DFT results

Compound & Space group & Case & Theory & Remark & Result \\
\hline
triclinic Pb(AsF$_6$)F & P$\bar{1}$ & (101) face, outermost layer F, subsurface Pb and F, from the bulk band edges & r²SCAN+rVV10 & - & IP 8.32 eV \\
tetragonal MgVRhIr & P4mm & (001) face, outermost layer half a layer of Mg, subsurface Rh and, on the other side, outermost layer half a layer of Mg, subsurface Ir & DFT (r2SCAN) & - & mean specific surface energy 1.89 J m⁻²; average of the principal surface stresses (mean of both faces, tension positive) 0.6 N/m \\
hexagonal Li$_2$IrSi$_3$ & P6$_3$/mmc & (10$\bar{1}$1) face, outermost layer Li, subsurface Si (out of LiSi) and Ir and, on the other side, outermost layer Li (out of LiSi), subsurface 2 Si, Ir, 2 Si, Li, LiSi and Ir & DFT (r2SCAN) & - & mean specific surface energy 1.35 J m⁻²; average of the principal surface stresses (mean of both faces, tension positive) 0.8 N/m \\
sphalerite-type CdTe & - & antisite Te on the Cd sublattice & DD-RSH-CAM & further charges may be stable & ZPL position for electron capture by a center of charge +1 1.29 eV; lattice relaxation energy for electron capture by the +1 charge state 0.44 eV; average vibrational quantum for electron capture by a centre of charge +1 14 meV; classical electron capture barrier ΔE$_b$ (initial charge +1) 0.42 eV; E$_{em}$ (radiative e⁻ capture, initial charge +1) 0.85 eV; emission linewidth at 300 K for electron capture by the +1 charge state 0.36 eV \\